Calculations on Te-site Al in InSiTe₃ (P3̄1m) (1 of 18 replaced) with HSE06 yield a calculated gap between filled and empty levels of 0.000 eV.
Calculations on F-site Cl in NiCrF₆ (R3̄) (1 of 24 replaced) with HSE06 yield a calculated gap between filled and empty levels of 2.106 eV, a net spin moment of the cell of 0.000 μB and a largest spin moment on one atom of 1.817 μB.
Calculations on a neutral Pb vacancy in Ti₄Pb₂O₉F₂ (C2/m) (simulation box of 34 atoms) with HSE06 yield a calculated gap between filled and empty levels of 2.237 eV.
With HSE06, we obtain for As-site Si (site 3 of 4) in AlIn₂PAs₂ (P3m1) (1 of 16 replaced) a calculated gap between filled and empty levels of 0.000 eV.
With HSE06, we obtain for B20 CoSi (P213) a calculated gap between filled and empty levels of 0.000 eV.
Calculations on As-site Ge (site 2 of 2) in Ga₃As₂Sb (P31m) (1 of 12 replaced) with r2SCAN+SOC yield a calculated gap between filled and empty levels of 0.000 eV.
With HSE06, we obtain for P-site Sb in wurtzite InP (25% Sb doping) (remark: doubtful: the k-mesh, or the interpolation on it, may be too coarse) a calculated gap between filled and empty levels of 0.196 eV.
With PBEsol, we obtain for ZnHgSe₂ (Pmn2₁) a calculated gap between filled and empty levels of 0.000 eV.
Calculations on Nb-site Cd in Al₂Nb₃C (P4₁32) (1 of 12 replaced) with HSE06 yield a calculated gap between filled and empty levels of 0.000 eV.
Calculations on a neutral In antisite on the P site (next to 1 Ga and 3 In) in Ga₂In₂P₃Sb (P1) (simulation box of 32 atoms) with HSE06 yield a calculated gap between filled and empty levels of 0.233 eV.
With PBEsol, we obtain for Ge substituting for Ga (site 1 of 6) in Ga6PAs4Sb (Cm) (1 in 18) a calculated gap between filled and empty levels of 0.000 eV.
Calculations on In-site Hg (site 7 of 8) in In₈P₄As₃Sb (Cm) (1 of 16 replaced) with HSE06 yield a calculated gap between filled and empty levels of 0.000 eV.
With HSE06, we obtain for O-site Cl (site 1 of 3) in CuBa₂Si₂O₇ (P4̄2₁m) (1 of 28 replaced) a calculated gap between filled and empty levels of 0.084 eV, a net spin moment of the cell of 3 μB and a largest spin moment on one atom of 0.772 μB.
Calculations on a neutral Sr vacancy in NbFeSr₂O₆ (P2₁/c) (simulation box of 40 atoms) with HSE12 (remark: not the ground state) yield a calculated gap between filled and empty levels of 0.000 eV.
Calculations on S-site Zn (site 2 of 3) in HfS₃ (P2₁/m) (1 of 24 replaced) with r2SCAN+SOC yield a calculated gap between filled and empty levels of 0.567 eV.
Calculations on In-site Ga in InCuTe₂ (I4̄2d) (1 of 8 replaced) with PBEsol yield a calculated gap between filled and empty levels of 0.078 eV.